Simulation summary

formula; case; functional; remark; result
amorphous ternary oxide containing indium and zinc in a mole ratio of 1 to 1; "O atom (neighbours In at 2.09 Å (which has 5 O), In at 2.19 Å (6 O), In at 2.28 Å (6 O), In at 2.34 Å (5 O); 2.37 Å from the defect) at an O vacancy (charge +2; the missing O was bonded to 3 In and 1 Zn; nearest metals Zn at 2.1 Å, In at 2.2 Å, In at 2.5 Å, In at 2.7 Å and Zn at 3.4 Å)"; HSE06 on r²SCAN geometries; "such values missed their lab check; a learned potential made the glass"; "C_Q(¹⁷O) -3.49 MHz; η_Q 0.52"
aqueous [SiF(OH)3]; tetrahedral, singlet; B3LYP-D4/C-PCM with no outer waters; -; "r(O–H) for the most positive H 0.970 angstrom; zero point energy E_ZP 117.2 kJ/mol; coordination number of the Si center 4"
the gas-phase reaction CH3CH(CH3)NCCHNC(CH3)CH3 → CH3C(CH3)NCHCN + CH3CHCH3; -; a collision-limit estimate on ωB97M-V//PBE0-D3(BJ) with Lindemann falloff; not checked against measurements; log k upper limit (base 10, k in s⁻¹) at 300 °C and 100 Pa N₂ 3.6
p(2×2)-reconstructed Si(100) (initially bare, buckled dimers) after an uptake of 10.2 Cl atoms nm⁻²; one impact of a neutral 25 eV Ar atom, incident along the normal, aimed at a point 0.1 Å from the middle of the widest gap between the top atoms, on a line that passes 0.29 Å from Cl 1.1 Å below the top and 0.60 Å from Si 3.0 Å below the top, slab at 0 K; r²SCAN molecular dynamics; one trajectory, not a mean; "final E_k(remaining atoms) at t = 462 fs 5.59 eV; net potential energy gained by the end of the 462 fs simulation 11.09 eV; energy transferred to the surrounding solid, modelled by damping, over the full 462 fs trajectory 7.65 eV"
bare (010) surface of NiSi (space group Pnma, b < a and b < c); "Si atom (in SiH3; bonded to 3 H, and to 2 Ni and Si of the surface) of reacted SiH4 (split into SiH3 (on Ni and Si) and H (on Si)), 0.89 nm⁻² coverage"; PBEsol ΔSCF on r²SCAN+rVV10 geometries; "not checked against measurements; the thin slab distorts; the surface is metastable, as it has a lower form; other products may be lower"; XPS chemical shift of Si 2p3/2 vs. Si bonded to 4 H in SiH₄(g) (adsorbate-free surface work function added) -2.19 eV
clean monoclinic HfO₂(1̄11) surface; F atom (bonded to 2 Hf of the surface) of the adsorbed product of the step MoF6 → MoF5* + F*, 0.76 nm⁻² coverage; r²SCAN ΔSCF on r²SCAN+rVV10 geometries; "its lab check passed, but had no case like this; the product may have lower forms"; F 1s XPS peak position on a binding-energy scale zeroed at the adsorbate-free surface's vacuum level and calibrated with one measured line 690.28 eV
gas-phase reaction TiCl3(NC4H8) → TiCl3 + NC4H8; NC4H8: pyrrolidino; PBE0-D3(BJ); -; "d(Ti-N) to the leaving ligand in the reactant 1.820 angstrom; Wiberg-Mayer bond order to the leaving group (total) 1.24; relaxed force constant of the cleaved bond, before cleavage 395 N/m; Bader charge of the leaving ligand in the reactant -0.29 e; D_e to unrelaxed fragments 328 kJ/mol"
cubic diamond (C); pair made of a lattice vacancy and hydrogen in an interstitial position, charge 0, spin 3/2, about C3v symmetry, nucleus: C with 4 C at 1.53 to 1.55 Å, 2.39 Å from the atom with the most spin, mean of 9 alike; DD-PBE0 on HSE06 geometries; "a state with opposed spins is lower; not HSE06's ground state"; "¹³C Fermi contact term a 11.7 MHz; axial component b of the carbon-13 hyperfine tensor (A∥ = a + 2b) 1.92 MHz; net spin within the atom's Voronoi cell 0.043 electrons"
clean W(110) surface; "reaction SiH2I2 → SiH2I* + I* at a full inhibitor layer of butanethiol (bound by BuSH → C4H9* + S* + ½ H2; 2.7 per nm²), 1.48 nm² supercell, gas pressure 10 Pa"; transition-state theory on r²SCAN+rVV10; "not checked against measurements; from a constrained structure, not a true saddle; other bonds change too; the inhibitors move aside, over an unknown barrier; the top may be a constrained point on the way into the layer; with estimated vibrations"; log10 k_r (reverse reaction, k_r in s⁻¹) at 400 °C -15.5
reaction of adsorbed cyclo[CCHCHCHCHCH] with adsorbed O to adsorbed cyclo[CCCHCHCHCH] and OH on Ir(211); -; r²SCAN+rVV10//rev-vdW-DF2; the same calculation in rev-vdW-DF2 missed its lab check; E_a relative to separately adsorbed reactants 1.88 eV
the reaction Ta(CH3)2Cl* → Ta(CH3)Cl* + CH3* on Si-terminated TaSi2(10-12); -; harmonic transition-state theory on rev-vdW-DF2; this method missed its lab check on barriers; common logarithm of the rate constant of the back reaction in s⁻¹ per site, at 300 °C and unit coverages 2.8
O at the Σ11 (332) symmetric tilt grain boundary about [11̄0] in bcc Mo; area per solute atom of 0.93 nm²; r2SCAN meta-GGA; only its sign was checked against measurements; "change in Griffith work of interfacial separation per solute atom (Rice-Wang, negative if embrittling), solute kept at the site where cleavage finds it -1.06 eV; solute-induced change in work of separation, without solute migration to a more stable surface site -0.18 J/m^2"
e + SnClBr → Cl + SnBr+ + 2e (dissociative ionization, gas phase); -; ωB97M-V//ωB97X-D3(BJ); not checked against measurements; E_th (thermochemical, 0 K) 10.97 eV
gas-phase reaction AlEt3 + NH3 → AlEt2(NH2) + C2H6; -; CCSD(T)//PBE0-D3(BJ); "not checked against measurements; the barrier from the reactants' complex may be much higher"; enthalpy of activation, ΔH‡, at T = 298 K for a single step, with separated reactants as the zero of enthalpy 13.4 kJ/mol
amorphous multicomponent oxide with In, Ga and Zn cations in a mole ratio of 3:1:1; "O atom (bonded to 1 In, 1 Ga and 1 Zn; 3.31 Å from the defect) at an O vacancy (charge +2; the missing O was bonded to 2 In and 2 Zn; nearest metals In at 2.2 Å, In at 2.3 Å, Zn at 2.4 Å, Zn at 2.8 Å and Zn at 3.0 Å)"; HSE06 on r²SCAN geometries; "such values missed their lab check; a learned potential made the glass"; C_Q(¹⁷O) 3.66 MHz
OH adsorbate on a tetragonal MoSi₂(112) slab with Si termination and a pre-existing O adlayer of 7.3 atoms nm⁻²; lateral cell area: 1.24 nm²; r²SCAN+rVV10//rev-vdW-DF2; "the same calculation in rev-vdW-DF2 missed its lab check on clean surfaces; the surface itself rearranges; the layer rearranges into a lower form than its reference; the layer has a lower arrangement that the search missed; may include a further rebuilding of the surface"; "E_f (vs. H₂O(g), H₂(g)) -1.88 eV; adsorption energy penalty vs. the clean surface (positive = weaker binding) -0.41 eV"